crystal	symmetry	system	method	remark	result
orthorhombic ordered Mg0.2Hg0.8Se0.2Te0.8	Imm2, no. 44	under 1 GPa	GAM	without LO-TO splitting	highest Γ-point phonon frequency 238 cm⁻¹
tetragonal AuPtZr4	P4/mmm, no. 123	-	r2SCAN	-	volume 21 Å³ per atom
tetragonal Al2InP2N	I-4m2, no. 119	-	HSE06	-	calculated minimum vertical band gap 1.116 eV
orthorhombic Ni4PdCo	Cmmm, no. 65	+2.25% isotropic strain within the (001) plane	HSE06	doubtful: it relaxed to a cell whose proportions differ from the given one's by over 8%	calculated band gap E_g 0.0 eV
cubic Ir3Cr	Pm-3m, no. 221	+1.5% isotropic strain within the (110) plane	LDA	-	volume 14 Å³ per atom
PdAlTe4	C2/m	-	PET-OMAD-S (machine-learned potential)	-	enthalpy of formation -0.3 eV atom⁻¹
CsTlZrBr6	R3	-	r2SCAN+rVV10	doubtful: the cell and its end members may not have kept one structure	ΔE_mix vs. R-3 Tl2ZrBr6 and R-3 Cs2ZrBr6 7.992 meV atom⁻¹
trigonal La2BaO3	P-3m1, no. 164	-	HSEsol+SOC	-	calculated band gap E_g 0.0 eV
Ti6Nb2VZn3	Cmmm	+1.2% biaxial strain in the (001) plane	r2SCAN	-	frequency of the lowest Γ-point optical mode (negative values denote imaginary frequencies) 39.07 cm⁻¹
tetragonal PtSr2H4	I4/mmm, no. 139	+1% isotropic strain within the (001) plane	optB88-vdW	-	calculated band gap E_g 1.2 eV
In3GaS2Se4	P1	-	SevenNet-0+D3(BJ) (machine-learned potential)	-	compression modulus 31 GPa
tetragonal MoNb7Al4	I4/mmm, no. 139	-	HSE06	without LO-TO splitting	highest Γ-point phonon frequency 330 cm⁻¹
CdGaBiTe	R3m	-	PBEsol	metallic, and in good metals electrons carry most of the heat; the lattice part leaves out scattering by electrons, so may be too high	frequency of the lowest Γ-point optical mode (negative values denote imaginary frequencies) 28.22 cm⁻¹; average lattice thermal conductivity at 300 K 5.866 W/m-K; κ_lat ⊥ c at 300 K 5.853 W/m-K; κ_L,c(300 K) 5.891 W/m-K; average κ_L at 300 K (isotopically pure) 5.942 W/m-K
HgMn3Se3Te	P3m1	-	r2SCAN	not the ground state	frequency of the lowest Γ-point optical mode (negative values denote imaginary frequencies) 21.69 cm⁻¹
hexagonal Sn6Ga2Mn	P-62m, no. 189	-	r2SCAN	not the ground state; doubtful	DOS spin polarization near E_F -25.97 %
trigonal SnGaSb	P-3m1, no. 164	-	HSE06	-	enthalpy of formation -0.1 eV atom⁻¹